Calculated properties

compound, symmetry, case, method, remark, result
Co2Pt5Ni5, C2/m, "neutral Co vacancy, 36-atom cell, from the pure elements", DFT-HSE06, doubtful: it includes the strain energy of another functional's geometry, defect formation energy 0.98 eV
Ti6PdAu, Pm-3, -, DFT-HSE06, -, density of states within about 0.4 eV of the Fermi level 0.798 states/eV per atom
ScInAlN3, C2/c, "(010) surface, 14.0 Å film", PET-OMat-S (machine-learned potential), -, surface energy 1.88 J/m2
Zn₂AuPd₆, -, "(010) film, film thickness ca. 11 Å, Miller indices {001} in the underlying tetragonal lattice, Ni substitution at the outermost Pd positions", DFT-HSE06, -, net moment 0.33 μB/atom